DFT results

* ordered Si0.5Sn0.5 (Pnnm, orthorhombic), (010) surface plane, H-capped slab of thickness 12.7 Å: LAK (remark: doubtful: it includes the strain energy of another functional's geometry) surface energy relative to the bulk and H2 molecules 0.206 J/m²